compound  system  functional  remark  forward reaction barrier [eV]
a Si dangling bond (backed by three O) near the interface of SiO2 on Si0.5Ge0.5(001) strained to Si  3.6 Å into the amorphous SiO2 from interface 2, total charge 0, reaction: Si-H + H2O → Si-OH + H2  HSE06  one path at one site in one model; an end point may not be fully relaxed; not checked against measurements  1.55